Computed values

Q: What does HSE06 give for cubic strontium iridium phosphide (SrIrP) in P2$_{1}$3 (r2SCAN structure)?
A: The average Fermi velocity is 6.01 ×10⁵ m/s.

Q: What does r²SCAN with spin–orbit coupling give for hexagonal rhenium boride (Re$_{7}$B$_{3}$) in P6$_{3}$mc (r2SCAN structure)?
A: The average Fermi velocity is 2.79 ×10⁵ m/s.

Q: What does HSE06 give for orthorhombic ruthenium antimonide (RuSb) in Pnma (r2SCAN structure, axes b < a < c)?
A: The average Fermi velocity is 4.62 ×10⁵ m/s.

Task: estimate the LAK result for full-Heusler Ni2HfSn in Fm-3m (r2SCAN structure).
Answer: average Fermi velocity 4.67 ×10⁵ m/s

Q: What does HSE06 give for Heusler Ni$_{2}$HfAl (r2SCAN structure)?
A: The average Fermi velocity is 5.37 ×10⁵ m/s.

Task: estimate the HSE06 result for fcc Ag (r2SCAN structure).
Answer: average Fermi velocity 16.8 ×10⁵ m/s

Task: estimate the PBEsol result for LaRhIn5 in P4/mmm (r2SCAN structure).
Answer: average Fermi velocity 7.86 ×10⁵ m/s

Q: What does LAK give for tetragonal lanthanum ruthenium aluminum boride (LaRu$_{2}$Al$_{2}$B) in P4/mmm (r2SCAN structure)?
A: The average Fermi velocity is 4.67 ×10⁵ m/s.

Task: estimate the PBEsol result for D019 Mg$_{3}$Sn (r2SCAN structure).
Answer: average Fermi velocity 9.06 ×10⁵ m/s

Task: estimate the PBEsol result for C54 TiGe$_{2}$ in Fddd (r2SCAN structure, axes a < b < c).
Answer: average Fermi velocity 6.72 ×10⁵ m/s

Task: estimate the HSE06 result for CaIr2B2 in Fddd (r2SCAN structure, axes a < b < c).
Answer: average Fermi velocity 5.92 ×10⁵ m/s

Task: estimate the LAK result for hexagonal lanthanum rhodium germanide (LaRh$_{6}$Ge$_{4}$) in P$\bar{6}$m2 (r2SCAN structure).
Answer: average Fermi velocity 4.59 ×10⁵ m/s

Task: estimate the r²SCAN with spin–orbit coupling result for L21 ScAg$_{2}$In (r2SCAN structure).
Answer: average Fermi velocity 6.79 ×10⁵ m/s

Q: What does PBEsol give for tetragonal SrAu$_{2}$Al$_{2}$ intermetallic in P4/nmm (r2SCAN structure)?
A: The average Fermi velocity is 6.67 ×10⁵ m/s.

Task: estimate the r²SCAN with spin–orbit coupling result for V$_{2}$GeC MAX phase (r2SCAN structure).
Answer: average Fermi velocity 4.02 ×10⁵ m/s

Q: What does LAK give for rhombohedral HfNi$_{3}$ intermetallic in R$\bar{3}$m (r2SCAN structure)?
A: The average Fermi velocity is 4.27 ×10⁵ m/s.

Task: estimate the r2SCAN result for C14 HfAl$_{2}$ in P6$_{3}$/mmc (r2SCAN structure).
Answer: average Fermi velocity 4.14 ×10⁵ m/s

Q: What does r²SCAN with spin–orbit coupling give for tetragonal Ca$_{5}$Au$_{3}$ intermetallic in I4/mcm (r2SCAN structure)?
A: The average Fermi velocity is 3.46 ×10⁵ m/s.

Task: estimate the LAK result for alpha-MgPd$_{3}$ in I4/mmm (r2SCAN structure).
Answer: average Fermi velocity 5.33 ×10⁵ m/s

Q: What does PBEsol give for tetragonal LiPd$_{2}$Tl intermetallic in I4/mmm (r2SCAN structure)?
A: The average Fermi velocity is 10.1 ×10⁵ m/s.

Q: What does HSE06 give for LuNiSi2 in Cmcm (r2SCAN structure, axes a < c < b)?
A: The average Fermi velocity is 8.36 ×10⁵ m/s.

Q: What does r²SCAN with spin–orbit coupling give for cubic scandium iridium germanide (Sc$_{4}$Ir$_{7}$Ge$_{6}$) in Im$\bar{3}$m (r2SCAN structure)?
A: The average Fermi velocity is 3.06 ×10⁵ m/s.

Q: What does r²SCAN with spin–orbit coupling give for Zr2Ir in I4/mcm (r2SCAN structure) (remark: the lattice has imaginary phonons at 295 K in one or more functionals)?
A: The average Fermi velocity is 2.93 ×10⁵ m/s.

Q: What does HSE06 give for tetragonal TiIr intermetallic in P4/mmm (r2SCAN structure) (remark: the lattice has imaginary phonons at 295 K in one or more functionals)?
A: The average Fermi velocity is 6.55 ×10⁵ m/s.